zinc-blende GeSi (F-43m), Sc on Si's site / HSE06 (remark: this charge state isn't settled) / r_min(Sc–Ge), charge state q = 0: 2.58 Å / scandium displacement from the lattice site in the 0 charge state: 0.60 Å / r_min(Sc–Ge), charge state q = -1: 2.54 Å / scandium displacement from the lattice site in the -1 charge state: 0.25 Å